When an inhibitor layer of bis(dimethylamino)dimethylsilane (bound by SiMe2(NMe2)2 → SiC6H17N2* + ½ H2) on clean (110) facet of Mo (1.54 nm² supercell, coverage of 0.7 molecules/nm²) is calculated with r2SCAN+rVV10, the Φ is 3.46 eV. When CH2CHCHCH2/Ru(10-11) (0.93 nm² surface supercell) is calculated with rev-vdW-DF2, the work function for an areal density of 1.1 adsorbates per nm² is 4.36 eV, the mean atoms-in-molecules (Bader) net charge per adsorbate at 1.1 per square nanometre is -0.51 e, the work function for an areal density of 2.2 adsorbates per nm² is 3.84 eV, the mean atoms-in-molecules (Bader) net charge per adsorbate at 2.2 per square nanometre is -0.57 e, the work function for an areal density of 3.2 adsorbates per nm² is 3.73 eV and the mean atoms-in-molecules (Bader) net charge per adsorbate at 3.2 per square nanometre is -0.59 e. When an unsupported 1.14-nm-thick nanosheet with (110) faces, made of cubic Cu [Fm-3m] (9 monolayers) is calculated with RPBE on rescaled r2SCAN geometries (remark: this method missed its lab check on elements' work functions), the work function Φ is 4.14 eV. When V grown pseudomorphically on clean θ-TaN(0001) with Ta termination (3 ML thick) is calculated with r2SCAN+rVV10 (remark: the slab's magnetism may be an artefact), the Φ is 3.71 eV, the nearest-neighbour distance between first-layer atoms and substrate Ta atoms is 2.68 angstrom, the mean Bader charge per first-layer atom is 0.21 e, the unsigned Hirshfeld spin moment per atom in the outermost layer is 2.23 μ_B and the d-band center of the topmost atomic layer (EF = 0) is 0.72 eV. When an adlayer of TaCp on Si-terminated TaSi2(10-12) (2.04 nm² cell) is calculated with rev-vdW-DF2, the work function for an areal density of 0.5 adsorbates per nm² is 4.45 eV, the mean atoms-in-molecules (Bader) net charge per adsorbate at 0.5 per square nanometre is 0.74 e, the work function for an areal density of 1.0 adsorbates per nm² is 4.08 eV, the mean atoms-in-molecules (Bader) net charge per adsorbate at 1.0 per square nanometre is 0.71 e, the work function for an areal density of 1.5 adsorbates per nm² is 3.97 eV and the mean atoms-in-molecules (Bader) net charge per adsorbate at 1.5 per square nanometre is 0.64 e. We ran r2SCAN+rVV10 on initially bare TiN(100) after substitution of 5.6 N/nm² by O (surface unit cell of 0.71 nm²) and found that its Φ is 2.44 eV and its shift in work function (ΔΦ) caused by the surface modification is -0.36 eV. We ran PBEsol on rescaled r2SCAN geometries on a freestanding [110]-oriented nanowire, 0.59 nm in diameter, of cubic RhSi [P213] (14 atoms per unit cell, composition Rh7Si7) (remark: this method missed its lab check on elements' work functions) and found that its work function Φ is 4.59 eV. We ran rev-vdW-DF2//r2SCAN+rVV10 on Pt(111) + 5.0 Br/nm² (adsorbed on the bare surface) (surface unit cell of 0.80 nm²) (remark: r2SCAN+rVV10 missed its lab check on level shifts; r2SCAN+rVV10's magnetism here may be an artefact) and found that its Φ is 5.24 eV and its shift in work function (ΔΦ) caused by the surface modification is -0.68 eV. When an unsupported 1.15-nm-thick nanosheet with (111) faces, made of cubic Al [Fm-3m] (slab of 5 atomic layers, ordered Cl adlayer (7.3 atoms/nm²) on the top surface) is calculated with r²SCAN (remark: this method missed its lab check on elements' work functions), the average work function of the top and bottom surfaces is 4.27 eV. When an inhibitor layer of octylphosphonic acid (bound by OctPO3H2 → PC8H18O3* + ½ H2) on bare W(110) (1.48 nm² cell, 0.7 molecules per nm²) is calculated with r2SCAN+rVV10, the Φ is 3.94 eV. We ran r2SCAN+rVV10 on a full inhibitor layer of aniline (bound by aniline → C6H6N* + ½ H2) on bare NiAl(110) (0.92 nm² cell, 4.3 molecules per nm²) and found that its Φ is 3.83 eV. We ran r2SCAN+rVV10 on Ir grown pseudomorphically on Pt(111) (2 ML thick) (remark: the slab's magnetism may be an artefact) and found that its Φ is 5.59 eV, its nearest-neighbour distance between first-layer atoms and substrate Pt atoms is 2.73 angstrom, its mean Bader charge per first-layer atom is 0.13 e, its unsigned Hirshfeld spin moment per atom in the outermost layer is 0.00 μ_B and its d-band center of the topmost atomic layer (EF = 0) is -2.32 eV. When a free-standing 0.59 nm thick (101) film of MoSi2 [I4/mmm] (6 atomic layers, both faces Si-terminated and cut 0.99 Å above the next Mo layer, with 7.4 O atoms/nm² adsorbed in an ordered layer on the top face) is calculated with PBEsol on rescaled r2SCAN geometries (remark: this method missed its lab check on elements' work functions), the average work function of the top and bottom surfaces is 5.69 eV. We ran RPBE on rescaled r2SCAN geometries on an unsupported 0.57-nm-thick nanosheet with (001) faces, made of tetragonal TaP [I41md] (4 atomic planes, top and bottom surfaces differ, upper one terminated by Ta) (remark: this method missed its lab check on elements' work functions) and found that its average work function of the top and bottom surfaces is 4.60 eV. We ran rev-vdW-DF2 on HCOO/Co(0001) (0.85 nm² surface supercell) and found that its work function for an areal density of 1.2 adsorbates per nm² is 4.89 eV, its mean atoms-in-molecules (Bader) net charge per adsorbate at 1.2 per square nanometre is -0.64 e, its work function for an areal density of 2.4 adsorbates per nm² is 4.64 eV, its mean atoms-in-molecules (Bader) net charge per adsorbate at 2.4 per square nanometre is -0.64 e, its work function for an areal density of 3.5 adsorbates per nm² is 4.43 eV and its mean atoms-in-molecules (Bader) net charge per adsorbate at 3.5 per square nanometre is -0.63 e. When an adlayer of Cp on Si-terminated ZrSi2(021) (axes c < a < b) (0.92 nm² surface supercell) is calculated with rev-vdW-DF2, the work function for an areal density of 1.1 adsorbates per nm² is 4.43 eV, the mean atoms-in-molecules (Bader) net charge per adsorbate at 1.1 per square nanometre is -0.63 e, the work function for an areal density of 2.2 adsorbates per nm² is 4.06 eV, the mean atoms-in-molecules (Bader) net charge per adsorbate at 2.2 per square nanometre is -0.63 e, the work function for an areal density of 3.3 adsorbates per nm² is 4.21 eV and the mean atoms-in-molecules (Bader) net charge per adsorbate at 3.3 per square nanometre is -0.61 e. We ran rev-vdW-DF2 on AlF/Ir(211) (1.09 nm² surface supercell) (remark: lies above a mixture of thinner and denser layers in rev-vdW-DF2) and found that its work function for an areal density of 3.7 adsorbates per nm² is 5.73 eV, its mean atoms-in-molecules (Bader) net charge per adsorbate at 3.7 per square nanometre is 1.26 e, its work function for an areal density of 7.3 adsorbates per nm² is 6.00 eV, its mean atoms-in-molecules (Bader) net charge per adsorbate at 7.3 per square nanometre is 1.31 e, its work function for an areal density of 9.1 adsorbates per nm² is 5.13 eV and its mean atoms-in-molecules (Bader) net charge per adsorbate at 9.1 per square nanometre is 1.26 e. We ran r²SCAN on a freestanding [111]-oriented nanowire, 1.06 nm in diameter, of cubic Rh [Fm-3m] (42 atoms in one repeat length) (remark: this method missed its lab check on elements' work functions; magnetic here, unlike the bulk, perhaps spuriously) and found that its work function Φ is 4.50 eV. We ran rev-vdW-DF2 on an atomic Br adlayer on Si-terminated TiSi(210) (b < c < a) (0.97 nm² surface supercell) and found that its work function for an areal density of 9.2 adsorbates per nm² is 5.34 eV, its mean atoms-in-molecules (Bader) net charge per adsorbate at 9.2 per square nanometre is -0.50 e, its work function for an areal density of 10.3 adsorbates per nm² is 5.51 eV and its mean atoms-in-molecules (Bader) net charge per adsorbate at 10.3 per square nanometre is -0.49 e. When a freestanding [010]-oriented nanowire, 0.57 nm in diameter, of orthorhombic TiSi2 [Fddd] (a < b < c setting, 15 atoms per wire unit cell, composition Ti5Si10) is calculated with PBEsol on rescaled r2SCAN geometries (remark: this method missed its lab check on elements' work functions; partly reconstructed from the ideal cut; counted from a Fermi level inside its gap), the work function Φ is 4.44 eV. We ran rev-vdW-DF2 on CH/Ni(111) (0.85 nm² surface supercell) and found that its work function for an areal density of 1.2 adsorbates per nm² is 5.15 eV, its mean atoms-in-molecules (Bader) net charge per adsorbate at 1.2 per square nanometre is -0.39 e, its work function for an areal density of 4.7 adsorbates per nm² is 4.64 eV, its mean atoms-in-molecules (Bader) net charge per adsorbate at 4.7 per square nanometre is -0.41 e, its work function for an areal density of 7.1 adsorbates per nm² is 4.31 eV and its mean atoms-in-molecules (Bader) net charge per adsorbate at 7.1 per square nanometre is -0.39 e. When CHC/NbSi2(10-12) adlayer system with Si termination (1.53 nm² surface supercell) is calculated with rev-vdW-DF2 (remark: the surface itself rearranges), the work function for an areal density of 6.5 adsorbates per nm² is 4.29 eV, the mean atoms-in-molecules (Bader) net charge per adsorbate at 6.5 per square nanometre is -2.26 e, the work function for an areal density of 7.8 adsorbates per nm² is 4.04 eV, the mean atoms-in-molecules (Bader) net charge per adsorbate at 7.8 per square nanometre is -2.05 e, the work function for an areal density of 9.1 adsorbates per nm² is 3.83 eV and the mean atoms-in-molecules (Bader) net charge per adsorbate at 9.1 per square nanometre is -1.98 e. We ran r²SCAN on a freestanding [100]-oriented nanowire, 1.35 nm in diameter, of tetragonal CuAl2 [I4/mcm] (60 atoms per unit cell, composition Al40Cu20) (remark: this method missed its lab check on elements' work functions; partly reconstructed from the ideal cut) and found that its work function Φ is 4.41 eV. We ran RPBE//r2SCAN+rVV10 on initially bare Pd(111), after adsorbing 3.8 H per nm² (0.79 nm² cell) (remark: its electronic state is in doubt; r2SCAN+rVV10 missed its lab check on level shifts; r2SCAN+rVV10's magnetism here may be an artefact) and found that its Φ is 5.11 eV and its shift in work function (ΔΦ) caused by the surface modification is 0.08 eV. When an unsupported 0.24-nm-thick nanosheet with (111) faces, made of cubic Ag [Fm-3m] (thickness of 1 atomic plane) is calculated with PBEsol on rescaled r2SCAN geometries (remark: this method missed its lab check on elements' work functions), the work function Φ is 4.82 eV. When an unsupported 1.05-nm-thick nanosheet with (110) faces, made of cubic RuAl [Pm-3m] (slab of 5 atomic layers, ordered H adlayer (7.9 atoms/nm²) on the top surface) is calculated with r²SCAN (remark: this method missed its lab check on elements' work functions; magnetic here, unlike the bulk, perhaps spuriously), the average work function of the top and bottom surfaces is 4.87 eV. When an adlayer of MeCp on Sc/Si-terminated ScSi(010) (axes c < a < b) (1.6 nm² surface supercell) is calculated with rev-vdW-DF2, the work function for an areal density of 0.6 adsorbates per nm² is 3.05 eV, the mean atoms-in-molecules (Bader) net charge per adsorbate at 0.6 per square nanometre is -0.76 e, the work function for an areal density of 1.3 adsorbates per nm² is 3.15 eV, the mean atoms-in-molecules (Bader) net charge per adsorbate at 1.3 per square nanometre is -0.75 e, the work function for an areal density of 1.9 adsorbates per nm² is 3.25 eV and the mean atoms-in-molecules (Bader) net charge per adsorbate at 1.9 per square nanometre is -0.74 e. We ran rev-vdW-DF2 on an adlayer of atomic O on Co/Si-terminated CoSi2(110) (1.21 nm² cell) (remark: the surface itself rearranges) and found that its work function for an areal density of 9.9 adsorbates per nm² is 5.84 eV and its mean atoms-in-molecules (Bader) net charge per adsorbate at 9.9 per square nanometre is -1.57 e. When an adlayer of NiCp on Ni/Si-terminated NiSi(111) (1.54 nm² surface supercell) is calculated with rev-vdW-DF2, the work function for an areal density of 0.6 adsorbates per nm² is 4.48 eV, the mean atoms-in-molecules (Bader) net charge per adsorbate at 0.6 per square nanometre is -0.24 e, the work function for an areal density of 1.3 adsorbates per nm² is 4.22 eV, the mean atoms-in-molecules (Bader) net charge per adsorbate at 1.3 per square nanometre is -0.27 e, the work function for an areal density of 1.9 adsorbates per nm² is 4.12 eV and the mean atoms-in-molecules (Bader) net charge per adsorbate at 1.9 per square nanometre is -0.30 e. We ran rev-vdW-DF2 on EtCp/CoSi(100) (Co/Si-terminated) (1.56 nm² surface supercell) (remark: at best metastable in rev-vdW-DF2) and found that its work function for an areal density of 5.1 adsorbates per nm² is 4.05 eV and its mean atoms-in-molecules (Bader) net charge per adsorbate at 5.1 per square nanometre is -0.56 e. When a free-standing 1.83 nm thick (001) film of TiAl [P4/mmm] (indices of the four-atom cell, 9 atomic layers, both faces Al-terminated) is calculated with PBEsol on rescaled r2SCAN geometries (remark: this method missed its lab check on elements' work functions), the work function Φ is 4.13 eV. We ran rev-vdW-DF2 on an adlayer of atomic O on Si-terminated PtSi(011) (axes b < a < c) (1.58 nm² surface supercell) (remark: the surface itself rearranges; may be far too high, as forms that rebuild the surface were set aside) and found that its work function for an areal density of 7.6 adsorbates per nm² is 6.53 eV, its mean atoms-in-molecules (Bader) net charge per adsorbate at 7.6 per square nanometre is -1.48 e, its work function for an areal density of 10.8 adsorbates per nm² is 6.33 eV and its mean atoms-in-molecules (Bader) net charge per adsorbate at 10.8 per square nanometre is -1.47 e.